First-principles data

We ran r2SCAN on the (11-20) surface of CaAu2AgAl2 intermetallic [P-3m1] (slab thickness = 6.6 Å) and found that its mean distance to the nearest neighbour is 2.701 Å, its distance between the film's outermost nuclei is 4.581 Å and its shortest distance between two atoms is 2.548 Å.

When Li2MgZnN2 (lithium magnesium zinc nitride) [R3m] is calculated with r2SCAN, the calculated widest gap near the Fermi level is 1.881 eV and the calculated gap between filled and empty levels is 1.881 eV.

When a neutral missing scandium atom (Va_Sc) in ScVAu4 intermetallic [P4/mmm] (periodic cell with 24 atoms) is calculated with PBEsol+DMFT, the largest lasting moment of a d shell in the paramagnet is 2.637 μB and the largest instantaneous moment of a d shell is 3.014 μB.

When La4B2O3N2 [Cm] is calculated with PBEsol+D3(BJ) (remark: doubtful: it includes the strain energy of another functional's geometry), the formation energy is -2.20 eV per atom.

We ran HSEsol on a nanosheet of NiC4N2H8O4 [C2/m] (2-layer-thick film) and found that its calculated band gap is 3.76 eV.

When CrIr4Rh2Pd intermetallic [P-4m2] is calculated with TASK, the calculated band gap is 0.00 eV.

When the (11-20) surface of NaGeP [P63mc] (9.0 Å film) is calculated with PBEsol, the ionization energy is 3.73 eV.

We ran HISS on a phosphorus dopant on a carbon site (P_C) (site 1 of 2) in Nb4AlC3 (niobium aluminum carbide) [P63/mmc] (doped with 4.17% phosphorus) and found that its density of states within about 0.4 eV of the Fermi level is 0.265 states/eV per atom.

When SrAg2Zn intermetallic [R3m] is calculated with LDA, the lowest optical phonon at the zone centre (negative if imaginary) is 67.69 cm⁻¹.

When a neutral missing selenium atom (v_Se) (4-fold site) in RbKSe5 (rubidium potassium selenide) [Cm] (28-atom simulation cell, with respect to the elemental phases) is calculated with r2SCAN, the formation energy is 1.07 eV.

We ran r2SCAN on a vanadium dopant on a strontium site in Sr2SnO4 (strontium orthostannate) [Cmce] (doped with 8.33% vanadium) (remark: doubtful: two programs disagree under PBEsol) and found that its largest spin moment on one atom is 2.193 μB.

We ran PBEsol+DMFT on a neutral native manganese interstitial (Mn_i) in MgMnTeO6 [P312] (periodic cell with 27 atoms) (remark: not the ground state) and found that its largest lasting moment of a d shell in the paramagnet is 2.970 μB and its largest instantaneous moment of a d shell is 3.191 μB.

We ran r2SCAN+D3(BJ) on a lead dopant on a tin site (Pb_Sn) (next to 3 S and 3 Se) in ZrSn2S2Se4 [P3m1] (site fraction 1/8) and found that its substitution energy is 1.16 eV.

When a nitrogen dopant on an oxygen site (N_O) (site 1 of 4) in CdZn6O7 (cadmium zinc oxide) [C2] (doped with 14.3% nitrogen) is calculated with PBEsol+D3(BJ), the calculated gap between filled and empty levels is 0.000 eV.

We ran r2SCAN on ZrFeCo4 [F-43m] and found that its lattice constant a is 6.737 Å.

When the (110) surface of La4Sc [I4/mmm] (10.2 Å film) is calculated with HSE06, the work function is 2.66 eV.

When Ba2LaFeO6 [Fm-3m] is calculated with WC (remark: not the ground state), the magnetic moment is 0.30 μB per atom.

When a (110) film of HfZr2Ag (about 9 Å thick, with Nb for the outermost Zr) is calculated with PBEsol, the density of states within about 0.2 eV of the Fermi level is 1.378 states/eV per atom.

When the (1 0 0) surface of Rh3Pt7 intermetallic [C2/m] (slab thickness = 20.6 Å) is calculated with HSE06 (remark: doubtful: it includes the strain energy of another functional's geometry), the surface energy is 2.12 J/m².

We ran PET-MAD-S 1.6+D3(BJ) (machine-learned potential) on YScN2 (yttrium scandium nitride) [R-3m] and found that its volume is 12.8 Å³ per atom.

When Al2BiSbO8(0 1 0) surface [Cmmm] (slab thickness = 9.8 Å) is calculated with MACE-MPA-0 (machine-learned potential), the surface energy is 0.49 J/m².

We ran r2SCAN on BaAgSF [P4/nmm] and found that its lattice constant a is 4.246 Å and its lattice constant c is 9.364 Å.

When the (1 1 0) surface of ZrAgAl intermetallic [I4mm] (slab thickness = 10.7 Å) is calculated with r2SCAN, the mean distance to the nearest neighbour is 2.762 Å, the distance between the film's outermost nuclei is 8.662 Å and the shortest distance between two atoms is 2.666 Å.

When La2Cr2CSi2 [I4/mmm] is calculated with OFR2, the density of states within about 0.4 eV of the Fermi level is 0.821 states/eV per atom.